Calculated properties

magnesium titanium oxide Mg6TiO8 (Fm-3m), uniaxially strained by +1% along [001]
functional: LAK
remark: doubtful
average electron effective mass: 3.17 m₀

ordered Mg0.5Zn0.5S (Pmc2_1)
functional: M05-2X
calculated Eg (direct): 6.062 eV

ScVO3 (Pnma)
functional: DFT (r2SCAN)
highest spin magnetic moment among all atomic sites: 1.591 Bohr magnetons

MnIr7 (I4/mmm)
functional: DFT (r2SCAN)
volume: 14.1 Å³ per atom

Pt7Co4 (P-1)
functional: EAM (force field)
remark: without LO-TO splitting
highest optical phonon frequency at Γ: 220 cm-1

Na3RbK2Bi2 (P3m1)
functional: DFT (PBEsol)
E_f: -0.33 eV per atom

sodium gadolinium selenide NaGdSe2 (R-3m)
functional: PBEsol+SOC
highest spin magnetic moment among all atomic sites: 6.731 Bohr magnetons
max. abs. orbital moment on a single atom: 0.044 Bohr magnetons

Fe2NiB3 (R32)
functional: PET-OMat-S (machine-learned potential)
remark: doubtful: the cell is unstable against strain in DFT
bulk elastic modulus: 250 GPa